Computed values

| Formula | Case | Method | Remark | Elastic stiffness coefficient c44 (Voigt notation) [GPa] | Elastic stiffness coefficient c55 (Voigt notation) [GPa] | Elastic stiffness coefficient c66 (Voigt notation) [GPa] |
|---|---|---|---|---|---|---|
| ZrO₂ (polar orthorhombic Pca2₁) doped with Gd on 6.25% of the cation sublattice and charge-balanced by vacancies on 1.56% of O sites | (001) film, -2% biaxial strain, Zr₃₀Gd₂O₆₃ SQS cell, single domain, axis 1 = long axis, axis 3 ∥ P (fluorite reference) | r2SCAN+rVV10 | not checked against measurements | 70 | 82 | 123 |